Calculated properties

BeS (space group #136) was studied in HSE06+BSE, where its refractive index at 589 nm with excitons equals 2.423.